According to hybrid DFT (HSE06), a nanosheet of WS2 has an ionization potential of 6.05 eV.
At the DFT (r2SCAN) level, a nanosheet of HfSe2 shows an ionization potential of 5.93 eV.
At the HSE06@PBE level, a nanosheet of SnSe2 (+1% equibiaxial in-plane strain) shows an ionization potential of 6.59 eV.
According to DFT-PBEsol, a nanosheet of InSe (in-plane uniaxial ε = +1.6%, ⊥ shortest lattice translation) has an ionization potential of 5.97 eV.
According to WC, a nanosheet of PbCl2 (+1.5% equibiaxial in-plane strain) has an ionization potential of 7.22 eV.
At the HSE06@PBE level, a nanosheet of Sb3InSe2Te4 (in-plane uniaxial ε = +1.5%, ⊥ shortest lattice translation) (remark: doubtful) shows an ionization potential of 5.18 eV.
According to rSCAN, a nanosheet of Bi2Sb4Te9 (+1% equibiaxial in-plane strain) has an ionization potential of 5.39 eV.
At the hybrid DFT (HSE06) level, a nanosheet of ZrSnS2Se2 (+3% equibiaxial in-plane strain) shows an ionization potential of 6.70 eV.
According to DFT-PBE, a nanosheet of Sb2S3 (uniaxial strain of +1.6% parallel to the shortest primitive vector) has an ionization potential of 5.92 eV.
According to DFT-PBEsol, a nanosheet of ZrHfP2Cl2 (remark: doubtful) has an ionization potential of 6.56 eV.
According to optB88-vdW, a nanosheet of TiSeTe (in the ZrSeTe lattice) (remark: doubtful) has an ionization potential of 4.61 eV.
According to DFT-PBEsol, a sheet of NaSbSeTe has an ionization potential of 4.74 eV.
At the DFT (r2SCAN) level, a sheet of MoTe2 shows an ionization potential of 5.07 eV.
According to DFT-PBEsol, a sheet of LiBiCl4 has an ionization potential of 7.40 eV.
According to DFT-PBE, a nanosheet of HfZrSn2S8 (in the HfZrSn2Se8 lattice) has an ionization potential of 6.70 eV.
At the DFT (LDA) level, a nanosheet of TiSn2S3Se3 (remark: doubtful) shows an ionization potential of 6.34 eV.
At the DFT-PBEsol level, a nanosheet of Bi2Sb2SeTe5 (uniaxial strain of +1.5% parallel to the shortest primitive vector) shows an ionization potential of 5.21 eV.
At the HSE06@PBE level, a nanosheet of MgZnPI (in-plane uniaxial ε = +3%, ⊥ shortest lattice translation) (remark: doubtful) shows an ionization potential of 3.64 eV.
According to DFT-PBE, a sheet of GeBrI (remark: doubtful) has an ionization potential of 6.48 eV.
According to HSE06@PBE, a nanosheet of CdGeCl6 has an ionization potential of 8.68 eV.
At the PBE+D3(BJ) level, a nanosheet of Cd2ZnCl6 shows an ionization potential of 7.83 eV.
At the DFT-PBEsol level, a nanosheet of PtTe2 shows an ionization potential of 4.76 eV.
According to DFT-PBE, a nanosheet of Hf3Se5Te (+2.4% equibiaxial in-plane strain) has an ionization potential of 5.30 eV.
At the DFT-PBE level, a nanosheet of HfNI shows an ionization potential of 5.09 eV.
At the DFT (LDA) level, a sheet of BiAsS3 (on the lattice of BiSbS3) shows an ionization potential of 6.38 eV.
According to DFT (r2SCAN), a nanosheet of GaTe (in-plane uniaxial ε = +6%, ⊥ shortest lattice translation) has an ionization potential of 5.45 eV.
According to DFT (LDA), a sheet of MgGeBr6 has an ionization potential of 7.16 eV.
At the DFT-PBEsol level, a nanosheet of MoSe2 (in-plane uniaxial ε = +1.2%, ⊥ shortest lattice translation) shows an ionization potential of 5.39 eV.
At the DFT-PBEsol level, a nanosheet of GeSe2 (+3.2% equibiaxial in-plane strain) shows an ionization potential of 6.01 eV.
At the DFT-PBE level, a nanosheet of GeSe (in the GeTe lattice) shows an ionization potential of 5.25 eV.
At the LAK level, a nanosheet of MgAl2H8 shows an ionization potential of 8.24 eV.
At the DFT (LDA) level, a nanosheet of LiAlI4 (in the LiFeI4 lattice) shows an ionization potential of 5.93 eV.